Calculated properties

HSE06 on r²SCAN geometries gives a Ga atom (with a share of the trapped electrons; neighbours O at 1.85, 1.94 and 2.00 Å; nearest metal Ga at 2.47 Å; 0.93 Å from the defect) at an O vacancy (charge 0; the missing O was bonded to 2 Ga and 1 Zn; nearest metals Ga at 0.9 Å, Ga at 2.0 Å, Zn at 2.2 Å, Zn at 2.9 Å and Ga at 3.2 Å) in non-crystalline In–Ga–Zn oxide with [In]:[Ga]:[Zn] = 2:3:1 (remark: such values missed their lab check; a learned potential made the glass; includes a lasting rearrangement of the glass) a gallium-71 quadrupolar coupling C_Q of -23.8 MHz and an asymmetry parameter of the nuclear quadrupole interaction of 0.69.
RPBE on r²SCAN geometries gives Si-site Li in RuSi (ruthenium monosilicide) (Pm-3m) (remark: not checked against measurements; may not be converged with the cell's size) a Li impurity formation energy, referenced to bulk Li and bulk Si of -0.66 eV.
ωB97M-V/SMD//B3LYP-D4 gives the aqueous cleavage of the Si-O bond of Si(NH2)2(OH)-OSiH3 (a cluster model of silicon oxynitride) by HO2⁻ (keeping its O-O bond) (explicit solvation by 3 further H2O, 1 mol dm⁻³ etchant, by an associative mechanism) (remark: this method missed its lab check; probably overstates the barrier, as another protonated group would leave first) a gas-phase electronic contribution to the activation free energy at 25 °C of 15.4 kJ/mol, an implicit-solvent correction to the activation free energy at 25 °C of 49.7 kJ/mol, a ΔZPE‡ at 25 °C of -5.5 kJ/mol, a thermal contribution to the activation enthalpy (excluding zero-point energy) at 25 °C of -1.1 kJ/mol and an entropy correction (-TΔS) to the Gibbs activation energy at 25 °C of 1.5 kJ/mol.
harmonic transition-state theory on r²SCAN+rVV10//rev-vdW-DF2 gives the step Ru(acac)2(CO)2* → Ru(acac)2(CO)* + CO* on the (0001) face of ruthenium precovered by 7.5 O atoms per nm² (1.59 nm² cell, acac: acetylacetonate) (remark: the same calculation in rev-vdW-DF2 missed its lab check on clean surfaces' barriers; any barrier to entering the layer is left out; may be too fast, as any rise to the separated fragments isn't counted) a log₁₀ of the reaction probability per gas-surface collision at 300 °C, without blocking by the layer of 0.0.
r²SCAN+rVV10 gives octafluorocyclobutane adsorbed on fluorinated bixbyite Y2O3(111), with 3.1 bridging F per nm² (intact molecule, surface coverage 0.52 nm^-2) (remark: not checked against measurements) an adsorption energy (negative if bound) of -0.65 eV.
harmonic transition-state theory on rev-vdW-DF2 predicts that Ir(CH2CHCH2)(CO)3* → Ir(CH2CHCH)(CO)3* + H* on Ir(111) already carrying 7.4 × 10¹⁴ O adatoms/cm² (supercell area of 1.61 nm²) (remark: this method missed its lab check on clean surfaces' barriers; the barrier may be far too high, as the path may not begin at the reactant's lowest pose; may be too fast, as any rise to the separated fragments isn't counted) has a log₁₀ of the reaction probability per gas-surface collision at 300 °C, without blocking by the layer of 0.0.
r²SCAN+rVV10 gives SiMe3Cl adsorbed on hydroxylated α-Al2O3(0001), with 5.1 terminal OH and 5.1 bridging OH per nm² (intact molecule, surface coverage 0.73 nm^-2) (remark: at best metastable, as a reacted form is lower in r2SCAN+rVV10) a shortest non-bonded adsorbate C to surface H distance of 2.27 angstrom and a largest Δd(Si-Cl) on adsorption of 0.013 angstrom.
HISS gives O interstitial in 3:1:2 (In:Ga:Zn) amorphous In-Ga-Zn oxide (at a site where it rests at charge 0 as a peroxide ion, with O bonded to Ga at 1.86 Å, In at 2.27 Å, and O bonded to Zn at 2.02 Å, In at 2.32 Å, Fermi level at the conduction band minimum, against ½O2) (remark: a learned potential made the glass; not checked against measurements, and a related check on crystals missed; a single hole may be bound too weakly; one site in one model) an E^f (q = -1) of 0.14 eV.
RPBE on rescaled r²SCAN geometries predicts that an isolated 1.32 nm thick (101) slab of Pt2Si (diplatinum silicide) (I4/mmm) (12-atomic-layer slab, Pt-terminated on both sides, unrelaxed spacing of 0.82 Å to the subsurface Si layer) (remark: this method missed its lab check on elements' work functions) has an electron work function of 4.78 eV.
rev-vdW-DF2 gives CH2CH2OH/Rh(111) (methylcyclopentadienyl precoverage 1.9 nm⁻²) (supercell area of 1.57 nm²) (remark: this method missed its lab check on clean surfaces) a formation energy w.r.t. CH4(g) + H2O(g) + H2(g) of 1.54 eV.
DFT-HSE06 gives C on Zn's site in zinc-blende ZnSe (F-43m) (neutral) (remark: from a small supercell, whose images affect the defect strongly) a C–Se distance to the 4 nearest Se neighbors of 2.31 angstrom and a C–Se bond-stretching force constant (4 nearest Se neighbours) of 1.3 eV/Å².
r²SCAN+rVV10 predicts that the reaction Ga(CH3)3(g) → Ga(CH3)2* + CH3* (dissociative adsorption; Ga(CH3)2 goes to the Ge atom and CH3 to the Sn atom) at neighbouring atoms of two dimers in one row (bare Ge and bare Sn) on otherwise hydrogen-covered germanium (001)-(2×1) surface (2.56 nm² supercell) (remark: not checked against measurements) has an adsorption energy before reaction (negative if bound) of -0.75 eV and a reaction energy from separated reactants to product of -1.95 eV.